{"formula": "rhombohedral FeVF6", "sg": "R-3, rhombohedral", "xc": "DFT (PBEsol)", "lowest optical phonon frequency at Γ (imaginary shown as negative) [cm⁻¹]": 46.54}
{"formula": "cubic AlYLaAg", "sg": "F-43m, cubic", "xc": "MS1", "cell volume per atom [Å^3/atom]": 26}
{"formula": "wurtzite CdS", "sg": "P63mc, hexagonal", "xc": "hybrid DFT (HSE06)", "calculated density [g/cc]": 4.704, "average nearest-neighbor distance ⟨d_NN⟩ [Å]": 2.548, "a-axis lattice constant [Å]": 4.170, "c-axis length [Å]": 6.774, "average S-site bond length (4 nearest neighbors) [Å]": 2.549, "measured": "density = 4.8261 g/cm³ (wurtzite, 298 K, X-ray density), a = 4.135 Å (300 K)"}
{"formula": "tetragonal Lu2Ba3S6", "sg": "I4/mmm, tetragonal", "xc": "r2SCAN+D3(BJ)-ATM", "remark": "without LO-TO splitting", "highest optical phonon frequency at Γ [cm⁻¹]": 364}
{"formula": "tetragonal WGe2", "sg": "I4/mmm, tetragonal", "xc": "hybrid DFT (HSE06)", "lowest optical phonon frequency at Γ (imaginary shown as negative) [cm⁻¹]": 168.1}
{"formula": "tetragonal Lu2Ba3O7", "sg": "I4/mmm, tetragonal", "case": "-1% biaxial strain in the (110) plane", "xc": "DFT (PBEsol)", "lowest optical phonon frequency at Γ (imaginary shown as negative) [cm⁻¹]": 48.69}
{"formula": "triclinic SnTiTa2S8", "sg": "P-1, triclinic", "xc": "HSE06+D3(BJ)", "enthalpy of formation [eV/atom]": -1.1}
{"formula": "monoclinic Tl2RbKO2", "sg": "Cm, monoclinic", "case": "-1.6% biaxial strain in the (010) plane", "xc": "DFT (r2SCAN)", "cell volume per atom [Å^3/atom]": 24}
{"formula": "GaAl3N4", "sg": "C2/m", "case": "at 12 GPa", "xc": "PET-OMat-S (machine-learned potential)", "direction-averaged lattice contribution to the thermal conductivity at 300 K [W/m·K]": 28.36, "isotopically pure lattice thermal conductivity κ_pure at 300 K, averaged over x, y and z [W/m·K]": 28.59}
{"formula": "cubic PtV7", "sg": "Im-3m, cubic", "xc": "MACE-MPA-0 (machine-learned potential)", "VRH shear modulus G [GPa]": 61.37, "Young's modulus (Voigt–Reuss–Hill average) [GPa]": 167.8, "elastic tensor component C11 [GPa]": 294.8, "elastic tensor component C12 [GPa]": 167.1, "elastic tensor component C44 [GPa]": 59.80, "Poisson's ratio (Hill)": 0.367}
{"formula": "tetragonal Al4Ta", "sg": "I4/m, tetragonal", "xc": "DFT (PBEsol)", "cell volume per atom [Å^3/atom]": 16}
{"formula": "tetragonal Ge5Si", "sg": "I-4m2, tetragonal", "xc": "DFT (r2SCAN)", "cell volume per atom [Å^3/atom]": 22}
{"formula": "tetragonal Al2InScN4", "sg": "P-4m2, tetragonal", "case": "-2.4% biaxial strain in the (100) plane", "xc": "DFT (r2SCAN)", "E_strain [meV atom⁻¹]": 16.34, "mean biaxial stress (tension positive) [GPa]": -8.497}
{"formula": "hexagonal ZnSnSe2", "sg": "P63mc, hexagonal", "xc": "DFT (r2SCAN)", "effective mass of electrons [m_e]": 0.30}
{"formula": "CsRbLi4AsP", "sg": "Pmm2", "xc": "DFT (r2SCAN)", "remark": "doubtful", "harmonic mean of the directional hole effective masses [m_e]": 0.506}
{"formula": "CaMgZnAl", "sg": "F-43m", "xc": "DFT (r2SCAN)", "enthalpy of formation [eV/atom]": -0.1}
{"formula": "tetragonal Ti2Hf2O", "sg": "P4/mmm, tetragonal", "xc": "DFT (r2SCAN)", "enthalpy of formation [eV/atom]": -1.1}
{"formula": "Ca2AuP", "sg": "R3m", "xc": "optB88-vdW", "theoretical bandgap energy [eV]": 0.3}
{"formula": "orthorhombic Ca2GeO4", "sg": "Fddd, orthorhombic", "xc": "rigid-ion Morse (force field)", "bulk modulus [GPa]": 91}
{"formula": "trigonal Al4AsP3", "sg": "P3m1, trigonal", "xc": "DFT (LDA)", "shear sound speed (polycrystalline) [km s⁻¹]": 4.063, "Debye temperature from elastic constants [K]": 491.3}
{"formula": "trigonal Ta2K3SbO9", "sg": "P-3m1, trigonal", "xc": "DFT (PBEsol)", "elastic tensor component C33 [GPa]": 322.7, "elastic tensor component C44 [GPa]": 147.5, "Poisson's ratio (Hill)": 0.229, "speed of sound (longitudinal, polycrystalline) [km s⁻¹]": 7.362, "shear sound speed (polycrystalline) [km s⁻¹]": 4.365, "Debye temperature from elastic constants [K]": 618.6}
{"formula": "monoclinic SnCaCl4", "sg": "C2/m, monoclinic", "case": "on the lattice of CaSnBr4", "xc": "hybrid DFT (HSE06)", "theoretical bandgap energy [eV]": 3.9}
{"formula": "α′-InAg3", "sg": "Pm-3m, cubic", "case": "+1% uniaxial strain along [111]", "xc": "DFT (PBEsol)", "remark": "doubtful: the k-mesh, or the interpolation on it, may be too coarse; without LO-TO splitting", "highest optical phonon frequency at Γ [cm⁻¹]": 158}
{"formula": "monoclinic Pb3NbTi2Mg6", "sg": "C2/m, monoclinic", "xc": "SevenNet-0 (machine-learned potential)", "bulk modulus [GPa]": 59}
{"formula": "tetragonal Mn2NbTa", "sg": "P4/mmm, tetragonal", "xc": "BEEF-vdW", "Debye temperature from elastic constants [K]": 424.8}
{"formula": "tetragonal Cu2Ni", "sg": "I4/mmm, tetragonal", "case": "-0.8% uniaxial strain along [110]", "xc": "DFT (r2SCAN)", "density of electronic states g(E) within roughly 0.2 eV on either side of the Fermi level [states/eV per atom]": 0.595, "average v_F [10⁵ m/s]": 4.988, "E_strain [meV atom⁻¹]": 0.172, "uniaxial stress σ (positive in tension) [GPa]": -0.728}
{"formula": "monoclinic Cd2BaCs2O4", "sg": "C2/m, monoclinic", "xc": "DFT (PBEsol)", "effective mass of electrons [m_e]": 0.38}
{"formula": "rhombohedral Ba4N2HI", "sg": "R-3m, rhombohedral", "xc": "AM05", "effective mass of electrons [m_e]": 0.78}
{"formula": "In4Ge2TeS", "sg": "I-4", "xc": "hybrid DFT (HSE06)", "enthalpy of formation [eV/atom]": -0.2}
{"formula": "Zr4CuZn", "sg": "P4/mmm", "xc": "DFT (LDA)", "density of electronic states g(E) within roughly 0.2 eV on either side of the Fermi level [states/eV per atom]": 0.945}
{"formula": "Y3NiLi2Al3", "sg": "P-62m", "xc": "DFT (r2SCAN)", "cell volume per atom [Å^3/atom]": 20}
{"formula": "tetragonal AgRuLa2C", "sg": "P4/mmm, tetragonal", "xc": "DFT (LDA)", "density of electronic states g(E) within roughly 0.2 eV on either side of the Fermi level [states/eV per atom]": 0.541}